DFT results

- zirconium carbide ZrC [Fm-3m, no. 225], substitutional Ir on the C site (IrC), rich limits set by the pure elements or spontaneous vacancies, ignoring other compounds: r2SCAN meta-GGA (remark: not checked against measurements) Ir impurity formation energy in the Zr-rich limit, referenced to bulk Ir 3.74 eV, Ir impurity formation energy in the C-rich limit, referenced to bulk Ir 4.88 eV
- Pt-Al compound PtAl2 [Fm-3m, no. 225], substitutional Zn on the Al site (ZnAl): PBEsol on r2SCAN geometries (remark: not checked against measurements) heat of solution of zinc (references: bulk Zn and bulk Al) 0.83 eV